- Cu$_2$GeSe$_3$ (Cm): N12-SX computed band gap 0.00 eV; vs measured: Cu2GeSe3 (Imm2): band gap 0.8 eV
- Y$_2$ZnMnO$_6$ (C2/m), ferromagnetic order: mTASK largest spin moment on one atom 3.119 μB
- SrBi2S4 (Cmcm): SG4 mean electron effective mass 0.22 m_e
- Ti$_4$P$_5$ (I4/m): DFT (r2SCAN) formation energy -1.02 eV/atom
- Hf$_3$Zr$_2$N$_4$ (C2/m), (001) biaxial strain, ε$_∥$ = +2.4%, ε$_⊥$ = 0: MACE-MPA-0 (machine-learned potential) energy relative to the unstrained cell 22.34 meV/atom, mean in-plane stress, positive in tension 10.70 GPa
- C$_2$HCl$_5$ (Pnma), at a pressure of 1.5 GPa: HSE06+D3(BJ) computed band gap 5.94 eV
- Cs$_2$YScSe$_4$ (P$\bar{3}$m1), in the Cs$_2$YScS$_4$ lattice: hybrid DFT (HSE06) elastic constant C33 120.0 GPa, elastic constant C44 39.15 GPa, Poisson's ratio (Hill average) 0.289, longitudinal speed of sound in a polycrystal 4.402 km/s, transverse speed of sound in a polycrystal 2.397 km/s, elastic Debye temperature 264.1 K
- SbGaO2S (P4mm): PBEsol+D3(BJ) formation energy -1.29 eV/atom